Calculated properties

- MoW3S6 (space group Pm): DFT (PBEsol) density of states within about 0.4 eV of the Fermi energy 0.372 states/eV per atom, ΔE_mix vs. P21/m Mo2S3 and P21/m W2S3 -7.941 meV atom⁻¹
- Bi1 In1, thin (010)-oriented layer, about 8 Å thick (on the ordered crystal's own axes), with Tl for the outermost In: DFT (PBEsol) vacuum work function 4.23 eV